First-principles data

We ran r2SCAN on Sr2Ag4Sn3Bi in P-4m2 and found that its density is 7.40 g/cm³.

We ran r2SCAN on CuTi4N3 in P63/mmc and found that its formation energy is -1.47 eV per atom.

We ran r2SCAN on Ge2ON2 in Cc and found that its elastic constant (C46) is -10.5 GPa.

When SnCl4·8H2O in C2/c is calculated with r2SCAN+rVV10, the hole mass (at 19° from [101]) is 6.8 m_e, the hole mass (along b) is 14 m_e and the hole mass (at 4° from [10−1]) is 15 m_e.

We ran r2SCAN on Sc2Pt in Pnma and found that its bulk modulus is 97 GPa.

We ran r2SCAN+rVV10 on K2NaScI6 in R3 and found that its electrons per atom (filled shells, K 3p) is 6.0, its band centre from the valence band top (filled shells, K 3p) is -12.80 eV, its electrons per atom (filled shells, Sc 3d) is 1.6, its electrons per atom (filled shells, I 5p) is 5.5 and its band centre from the valence band top (filled shells, I 5p) is -1.21 eV.

We ran r2SCAN on Ca2IrPtAl4 in Amm2 and found that its shear modulus is 43.3 GPa, its Young's modulus is 106 GPa, its Poisson ratio is 0.23, its density is 5.95 g/cm³, its hydrostatic bulk modulus is 60.0 GPa and its universal anisotropy index is 0.79.

When SrLaIn4 in F-43m is calculated with r2SCAN, the states at the Fermi level is 0.58 per eV per atom.

We ran r2SCAN on La2YO3 in P-3m1 and found that its resistivity times mean free path along worst axis is 13.8 ×10⁻¹⁶ Ω m².

We ran r2SCAN+rVV10 on RbCdBr3 in Pnma and found that its energy above hull is 0.0 meV/atom, its cohesive energy is 2.78 eV/atom and its density is 4.73 g/cm³. When it is measured, the density is 4.68 g/cm³ (NH4CdCl3 type).

When Na7O2At3 in I4/mmm is calculated with r2SCAN, the energy above hull is 4 meV/atom, the density is 4.73 g/cm³ and the formation energy with spin-orbit coupling is -1.275 eV/atom.

When LaCu2Sb2O4Se2 in I4/mmm is calculated with r2SCAN+rVV10, the unscreened plasma energy of free electrons is 2.01 eV, the least unscreened plasma energy over polarisations is 0.58 eV, the lowest plasmon is 1.11 eV, the width of clear window above plasmon is 0.20 eV, the sunlight absorbed by an opaque piece is 70 % and the daylight through a 10 nm film is 62 %.

When Ba3SrTa2O9 in P63/mmc is calculated with r2SCAN, the hole mass (in the ab plane) is 2.3 m_e and the hole mass (along c) is 38 m_e.

We ran r2SCAN on SrCa2 in I4/mmm and found that its magnetisation is 0.014 T and its spin polarisation at Fermi level is -6 %.

We ran r2SCAN+rVV10 on Ba3AlS5 in I4/mcm and found that its density is 4.12 g/cm³.

We ran r2SCAN+rVV10 on SrCeAgSe2S in Cmcm and found that its electrons per atom (filled shells, Ag 4d) is 9.7, its band centre from the valence band top (filled shells, Ag 4d) is -4.94 eV, its electrons per atom (filled shells, Ce 5d) is 1.9, its electrons per atom (filled shells, Ce 4f) is 1.3, its band centre from the valence band top (filled shells, Ce 4f) is -0.26 eV and its electrons per atom (filled shells, Se 4p) is 4.9.

We ran r2SCAN on NbMnRu2 in P4/mmm and found that its mean Bader basin volume (Nb) is 12.5 Å³, its mean Bader basin volume (Mn) is 11.0 Å³ and its mean Bader basin volume (Ru) is 18.0 Å³.

We ran HSE06 on Cs2TcI4Br2 in C2/m and found that its theoretical least direct gap is 1.89 eV.

We ran r2SCAN+rVV10 on MnV2Te6 in C2/m and found that its sizes of spin moments (with spin-orbit coupling, Mn) is 3.50 μB, its sizes of spin moments (with spin-orbit coupling, V) is 1.73 μB and its sizes of spin moments (with spin-orbit coupling, Te) is 0.14 μB.

We ran r2SCAN+U on Mn2Ti3O8 in C2/m and found that its bulk modulus is 155 GPa.

When RaAcAgS3 in C2/m is calculated with r2SCAN+rVV10, the electron effective mass is 0.29 electron masses.

We ran r2SCAN+U+rVV10 on Cd3MnI8 in R-3m and found that its magnetic moment is 0.00 μB per atom.

When CmAg5 in F-43m is calculated with r2SCAN, the absorption of a small sphere in water (400 to 700 nm) is 26 μm²/μm³ and the absorption of a small sphere in water (700 to 1350 nm) is 5.2 μm²/μm³.

We ran r2SCAN on Ba4SrAl5Sn in P-6m2 and found that its permittivity at 633 nm (ε1) is 1.4 and its permittivity at 633 nm (ε2) is 20.